Calculated properties

| crystal | system | method | remark | result |
|---|---|---|---|---|
| clean Al(111) surface | N atom (in H3N2; bonded to H and N, and to 2 Al of the surface) of the adsorbed product of the step N2H4 → NHNH2* + H* (N2H4 dissociates at a bond to H), adsorption density 0.91 nm⁻² | RPBE ΔSCF on r²SCAN+rVV10 geometries | not checked against measurements; the product may have lower forms | vacuum-referenced N 1s binding-energy shift (work function of the adsorbate-free surface added) vs. gas-phase N2H4 (N bonded to 2 H and N) -2.10 eV |
| clean Ru(0001) surface | band of the C-H stretch of CH bonded to two C, Pt and Ru (4 modes per cell) at the reacting site after the step Pt(MeCp)Me3 → C9H15Pt* + H* (Pt(MeCp)Me3 dissociates at a C-H bond of the ring's methyl), 1.0 nm² per periodic cell | rev-vdW-DF2 | the product may have lower forms | mean length of the bonds involved in the stretch 1.093 Å |
| amorphous oxide with a metal composition of In:Ga:Zn = 1:1:2 | O atom (bonded to 1 In, 1 Ga and 1 Zn; 1.99 Å from the defect) at interstitial H (charge -1; as a hydroxyl; nearest metals Zn at 2.4 Å, Zn at 2.4 Å, Zn at 2.5 Å, Zn at 2.8 Å and In at 2.9 Å) | DFT-r2SCAN | such values missed their lab check; a learned potential made the glass; it may ionize in a larger cell; metals trap two of the electrons, and in HSE06 such forms are almost never as stable as charge +1; includes a lasting rearrangement of the glass | C_Q (e²qQ/h) of ¹⁷O 4.61 MHz; electric field gradient asymmetry parameter 0.66 |
| gas-phase dissociative ionization e⁻ + Si(OMe)2(OiPr) → Si(OMe)(OiPr) + OCH3⁺ (rearranged) + 2 e⁻ | - | CCSD(T)//ωB97X-D3(BJ) | not checked against measurements | minimum energy thermochemically required for the reaction at 0 K 9.99 eV |
| α-cristobalite SiO2(101) with a single-silanol density of 4.9 nm⁻² | band of the rock of CH3 bonded to N (mixed with the antisymmetric deformation of CH3 bonded to N; the 2nd highest in wavenumber of 4 such; one mode per cell) at the reacting site after the step O-H* + SiMe2(NMe2)2 → O-SiMe(NMe2)2* + CH4, 1.6 nm² per periodic cell | DFT-PBEsol | not checked against measurements; the product may have lower forms; rough, from few k-points | in-plane infrared intensity I_x + I_y per cell 49 km/mol |
| aqueous oxidation of the Si-Sb bond of SiH2(OH)-SbH2 (a cluster model of antimony-doped silicon) by H2O2 with HF | 3 more explicit waters, c(etchant) = 1 mol/L, etchant preassembled, oxidation in one step | ωB97M-V/SMD//B3LYP-D4 | this method missed its lab check | ΔE_elec of the reactant complex vs. separated reactants -31.3 kJ/mol; electronic energy of the transition state relative to the separated reactants (Si-O forms, Sb-O forms, Si-Sb breaks, O-O breaks and 3 H transfers) 34.5 kJ/mol; relative electronic energy of the product complex (separated reactants set to zero) -489.3 kJ/mol |
| clean TiN(100) | one impact of a neutral 25 eV Ar atom, incidence along the surface normal, lateral distance 0.63 Å to an N at the top and 1.49 Å to a Ti 0.2 Å below the top, slab temperature 0 K | r²SCAN molecular dynamics | one trajectory, not a mean | kinetic energy of the atoms remaining in or on the target in the last MD frame (424 fs) 5.09 eV; potential-energy increase ΔE_p in the final frame, at 424 fs 5.28 eV; time-integrated power lost through damping to the surrounding solid at the end of the 424 fs trajectory 10.22 eV |
| amorphous ternary oxide containing indium and gallium in a mole ratio of 2 to 1 | O atom (bonded to 2 In and 2 Ga at 1.88 to 2.45 Å), no defects, quench #7 | DFT-r2SCAN | such values missed their lab check; a learned potential made the glass | C_Q (e²qQ/h) of ¹⁷O -2.09 MHz; electric field gradient asymmetry parameter 0.42 |